Simulation summary

Calculations on C13H9CoNO5 [C2/c] with r2SCAN+rVV10 yield an electrons per atom (filled shells, N 2p) of 2.2, a band centre from the valence band top (filled shells, N 2p) of -8.19 eV, an electrons per atom (filled shells, H 1s) of 0.6, a band centre from the valence band top (filled shells, H 1s) of -7.54 eV, an electrons per atom (filled shells, Co 3d) of 7.2 and a band centre from the valence band top (filled shells, Co 3d) of -2.16 eV.

Calculations on Cs2TlTiCl6 [P-1] with r2SCAN+U+rVV10 yield an electrons per atom (filled shells, Cs 5p) of 6.0, a band centre from the valence band top (filled shells, Cs 5p) of -7.81 eV, an electrons per atom (filled shells, Tl 6s) of 1.9, a band centre from the valence band top (filled shells, Tl 6s) of -3.88 eV, an electrons per atom (filled shells, Tl 6p) of 0.8 and an electrons per atom (filled shells, Ti 3d) of 2.4.

With r²SCAN, we obtain for La2Au4InGa3 [P-4m2] an electrons per atom (filled shells, In 5s) of 1.2, a band centre from the Fermi level (filled shells, In 5s) of -5.88 eV, an electrons per atom (filled shells, In 5p) of 2.2, a band centre from the Fermi level (filled shells, In 5p) of -3.17 eV, an electrons per atom (filled shells, Ga 4s) of 1.3 and a band centre from the Fermi level (filled shells, Ga 4s) of -6.49 eV.

With r2SCAN+U, we obtain for Ba3Y2NpO9 [Immm] an electrons per atom (filled shells, Np 5f) of 3.6, a band centre from the valence band top (filled shells, Np 5f) of -1.96 eV, an electrons per atom (filled shells, O 2p) of 4.9 and a band centre from the valence band top (filled shells, O 2p) of -2.05 eV.

With r²SCAN, we obtain for Sc6NiRh5 [Immm] an electrons per atom (filled shells, Sc 3d) of 1.8, a band centre from the Fermi level (filled shells, Sc 3d) of -2.67 eV, an electrons per atom (filled shells, Ni 3d) of 8.9, a band centre from the Fermi level (filled shells, Ni 3d) of -2.09 eV, an electrons per atom (filled shells, Rh 4d) of 8.4 and a band centre from the Fermi level (filled shells, Rh 4d) of -2.99 eV.

With r²SCAN, we obtain for SrCu [Pnma] an electrons per atom (filled shells, Cu 3d) of 9.9 and a band centre from the Fermi level (filled shells, Cu 3d) of -2.89 eV.

With r²SCAN, we obtain for CaIrIn6 [P4/mmm] an electrons per atom (filled shells, Ir 5d) of 8.2, a band centre from the Fermi level (filled shells, Ir 5d) of -2.38 eV, an electrons per atom (filled shells, In 5s) of 1.1, a band centre from the Fermi level (filled shells, In 5s) of -5.82 eV, an electrons per atom (filled shells, In 5p) of 2.1 and a band centre from the Fermi level (filled shells, In 5p) of -3.17 eV.

With r²SCAN, we obtain for CaNi2SiP [P4/nmm] an electrons per atom (filled shells, Ni 3d) of 8.9, a band centre from the Fermi level (filled shells, Ni 3d) of -2.33 eV, an electrons per atom (filled shells, Si 3p) of 3.2, a band centre from the Fermi level (filled shells, Si 3p) of -3.86 eV, an electrons per atom (filled shells, P 3p) of 4.2 and a band centre from the Fermi level (filled shells, P 3p) of -4.26 eV.

Calculations on Rb3LiOsO4 [C2/c] with r²SCAN yield an electrons per atom (filled shells, Rb 4p) of 5.9, a band centre from the valence band top (filled shells, Rb 4p) of -11.56 eV, an electrons per atom (filled shells, Os 5d) of 5.7, a band centre from the valence band top (filled shells, Os 5d) of -3.65 eV, an electrons per atom (filled shells, O 2p) of 5.1 and a band centre from the valence band top (filled shells, O 2p) of -3.52 eV.

With r²SCAN, we obtain for Ca2NiAgN [P4/mmm] an electrons per atom (filled shells, Ni 3d) of 8.7, a band centre from the Fermi level (filled shells, Ni 3d) of -2.22 eV, an electrons per atom (filled shells, Ag 4d) of 9.9, a band centre from the Fermi level (filled shells, Ag 4d) of -5.35 eV, an electrons per atom (filled shells, N 2p) of 4.6 and a band centre from the Fermi level (filled shells, N 2p) of -4.04 eV.

Calculations on Rh2FeGa [Fm-3m] with r²SCAN yield an electrons per atom (filled shells, Rh 4d) of 8.4, a band centre from the Fermi level (filled shells, Rh 4d) of -3.40 eV, an electrons per atom (filled shells, Fe 3d) of 6.4, a band centre from the Fermi level (filled shells, Fe 3d) of -4.35 eV, an electrons per atom (filled shells, Ga 4s) of 1.2 and a band centre from the Fermi level (filled shells, Ga 4s) of -8.03 eV.

Calculations on Sc3CrFe8 [R3m] with r²SCAN yield an electrons per atom (filled shells, Sc 3d) of 2.0, a band centre from the Fermi level (filled shells, Sc 3d) of -1.84 eV, an electrons per atom (filled shells, Cr 3d) of 4.8, a band centre from the Fermi level (filled shells, Cr 3d) of -2.61 eV, an electrons per atom (filled shells, Fe 3d) of 6.8 and a band centre from the Fermi level (filled shells, Fe 3d) of -2.39 eV.

With r²SCAN, we obtain for Ra2GdOsO6 [Fm-3m] an electrons per atom (filled shells, O 2p) of 5.1 and a band centre from the valence band top (filled shells, O 2p) of -3.37 eV.

Calculations on Zr5Ru4Ir [P4/mmm] with r²SCAN yield an electrons per atom (filled shells, Zr 4d) of 2.9, a band centre from the Fermi level (filled shells, Zr 4d) of -3.19 eV, an electrons per atom (filled shells, Ru 4d) of 7.4, a band centre from the Fermi level (filled shells, Ru 4d) of -2.95 eV, an electrons per atom (filled shells, Ir 5d) of 8.0 and a band centre from the Fermi level (filled shells, Ir 5d) of -3.65 eV.

Calculations on vanadium fluorophosphate [P-1] with r2SCAN+U yield an electrons per atom (filled shells, V 3d) of 2.8, a band centre from the valence band top (filled shells, V 3d) of -3.60 eV, an electrons per atom (filled shells, P 3p) of 1.0, a band centre from the valence band top (filled shells, P 3p) of -5.88 eV, an electrons per atom (filled shells, O 2p) of 4.9 and a band centre from the valence band top (filled shells, O 2p) of -3.61 eV.

With r²SCAN, we obtain for NiRuGe [Cm] an electrons per atom (filled shells, Ge 4p) of 2.8 and a band centre from the Fermi level (filled shells, Ge 4p) of -4.57 eV.

Calculations on Li2UZr2S6 [C2/m] with r²SCAN yield an electrons per atom (filled shells, U 6d) of 2.4, an electrons per atom (filled shells, U 5f) of 3.0, a band centre from the Fermi level (filled shells, U 5f) of -1.02 eV, an electrons per atom (filled shells, Zr 4d) of 2.7, an electrons per atom (filled shells, S 3p) of 4.7 and a band centre from the Fermi level (filled shells, S 3p) of -4.11 eV.

Calculations on YPd15Sb4 [P4/mmm] with r²SCAN yield an electrons per atom (filled shells, Sb 5p) of 3.1 and a band centre from the Fermi level (filled shells, Sb 5p) of -5.01 eV.

With r²SCAN, we obtain for Cr6BC3 [Amm2] an electrons per atom (filled shells, Cr 3d) of 5.1, a band centre from the Fermi level (filled shells, Cr 3d) of -2.87 eV, an electrons per atom (filled shells, B 2p) of 2.6, a band centre from the Fermi level (filled shells, B 2p) of -3.93 eV, an electrons per atom (filled shells, C 2p) of 3.3 and a band centre from the Fermi level (filled shells, C 2p) of -5.03 eV.

With r2SCAN+rVV10, we obtain for Mn3CrSe8 [R-3m] an electrons per atom (filled shells, Mn 3d) of 5.3, a band centre from the Fermi level (filled shells, Mn 3d) of -3.46 eV, an electrons per atom (filled shells, Cr 3d) of 4.8, a band centre from the Fermi level (filled shells, Cr 3d) of -2.13 eV, an electrons per atom (filled shells, Se 4p) of 4.5 and a band centre from the Fermi level (filled shells, Se 4p) of -2.97 eV.

Calculations on ScMgRh2 [Fm-3m] with r²SCAN yield an electrons per atom (filled shells, Sc 3d) of 1.8, a band centre from the Fermi level (filled shells, Sc 3d) of -2.37 eV, an electrons per atom (filled shells, Rh 4d) of 8.6 and a band centre from the Fermi level (filled shells, Rh 4d) of -2.18 eV.

Calculations on BaCoOS [Cmcm] with r²SCAN yield an electrons per atom (filled shells, S 3p) of 5.1 and a band centre from the valence band top (filled shells, S 3p) of -2.96 eV.

Calculations on ScCo2Sn2 [Pmmn] with r²SCAN yield an electrons per atom (filled shells, Sn 5p) of 2.9 and a band centre from the Fermi level (filled shells, Sn 5p) of -3.28 eV.

With r2SCAN+U, we obtain for PbGaPuO5 [C2/c] an electrons per atom (filled shells, O 2p) of 4.8 and a band centre from the valence band top (filled shells, O 2p) of -2.52 eV.

With r2SCAN+U, we obtain for corundum-type Co4Nb2O9 an electrons per atom (filled shells, Co 3d) of 7.2, a band centre from the valence band top (filled shells, Co 3d) of -2.77 eV, an electrons per atom (filled shells, Nb 4d) of 2.5, a band centre from the valence band top (filled shells, Nb 4d) of -4.69 eV, an electrons per atom (filled shells, O 2p) of 5.0 and a band centre from the valence band top (filled shells, O 2p) of -3.49 eV.

With r²SCAN, we obtain for Th4Pt3Au [Imm2] an electrons per atom (filled shells, Au 5d) of 9.4 and a band centre from the Fermi level (filled shells, Au 5d) of -5.65 eV.

Calculations on FePdPtAu [P4mm] with r²SCAN yield an electrons per atom (filled shells, Fe 3d) of 6.4, a band centre from the Fermi level (filled shells, Fe 3d) of -3.92 eV, an electrons per atom (filled shells, Pd 4d) of 9.4, a band centre from the Fermi level (filled shells, Pd 4d) of -2.95 eV, an electrons per atom (filled shells, Pt 5d) of 9.1 and a band centre from the Fermi level (filled shells, Pt 5d) of -3.36 eV.

Calculations on Y2ScIr2 [C2/m] with r²SCAN yield an electrons per atom (filled shells, Y 4d) of 2.0, a band centre from the Fermi level (filled shells, Y 4d) of -2.46 eV, an electrons per atom (filled shells, Sc 3d) of 1.8, a band centre from the Fermi level (filled shells, Sc 3d) of -2.23 eV, an electrons per atom (filled shells, Ir 5d) of 8.1 and a band centre from the Fermi level (filled shells, Ir 5d) of -2.73 eV.

Calculations on VMnAs [P4/nmm] with r²SCAN yield an electrons per atom (filled shells, V 3d) of 4.1, a band centre from the Fermi level (filled shells, V 3d) of -2.12 eV, an electrons per atom (filled shells, Mn 3d) of 5.6, a band centre from the Fermi level (filled shells, Mn 3d) of -3.45 eV, an electrons per atom (filled shells, As 4s) of 1.6 and a band centre from the Fermi level (filled shells, As 4s) of -12.58 eV.

Calculations on CsLiMg2Cl6 [C2/c] with r2SCAN+rVV10 yield an electrons per atom (filled shells, Cs 5p) of 6.0, a band centre from the valence band top (filled shells, Cs 5p) of -5.65 eV, an electrons per atom (filled shells, Cl 3p) of 5.8 and a band centre from the valence band top (filled shells, Cl 3p) of -1.24 eV.

With r²SCAN, we obtain for Rb2ZnPd3F12 [C2/m] an electrons per atom (filled shells, F 2p) of 5.6 and a band centre from the Fermi level (filled shells, F 2p) of -4.51 eV.

With r²SCAN, we obtain for Zr7Co2Pd2 [Imm2] an electrons per atom (filled shells, Zr 4d) of 3.0, a band centre from the Fermi level (filled shells, Zr 4d) of -1.84 eV, an electrons per atom (filled shells, Co 3d) of 7.9, a band centre from the Fermi level (filled shells, Co 3d) of -2.10 eV, an electrons per atom (filled shells, Pd 4d) of 9.2 and a band centre from the Fermi level (filled shells, Pd 4d) of -3.87 eV.